Computed values

Compound, Case, Functional, Remark, Result
"m-HfO2 (100) slab in vacuum (P21/c, 6 cation layers)", "at +3% biaxial strain, bare", HSE06 on r2SCAN+rVV10 geometries, not checked against measurements, "surface energy (mean of both faces, relative to the equally strained crystal) 1.70 J/m2; energy relative to the bulk monoclinic (P21/c) phase without strain 585.8 meV per cation; energy of the equally strained crystal that it was cut from relative to the bulk monoclinic (P21/c) phase without strain 74.7 meV per cation; magnitude of the difference between its faces' vacuum levels 0.00 eV"
freestanding (110)-oriented tetragonal Hf0.5Zr0.5O2 (P42/nmc) thin film with a thickness of 8 cation layers, "indexed on a 3.6 × 3.6 × 5.2 Å cell, Hf and Zr in alternate planes, in-plane lattice relaxed, with areas as cut, bare", LDA on r2SCAN+rVV10 geometries, not checked against measurements, surface energy (mean of both faces) 1.90 J/m2; energy relative to the bulk monoclinic (P21/c) phase 473.7 meV per cation; energy of the crystal that it was cut from relative to the bulk monoclinic (P21/c) phase 84.7 meV per cation; magnitude of the difference between its faces' vacuum levels 0.01 eV
free-standing (001) slab of polar orthorhombic (Pca21) ZrO2 with 6 cation layers, "polar axis c, with 1 × (F⁻ added on the positive face and O replaced by F on the negative face) per 27 Å² cell", r2SCAN+rVV10, not checked against measurements, "surface energy (mean of both faces, relative to the crystal and free HF and H2O at 0 K) 1.19 J/m2; energy relative to the bulk monoclinic (P21/c) phase and free HF and H2O at 0 K 366.3 meV per cation; energy of the crystal that it was cut from relative to the bulk monoclinic (P21/c) phase 34.8 meV per cation; vacuum level at the polarization's positive face minus that at its negative face -1.08 eV"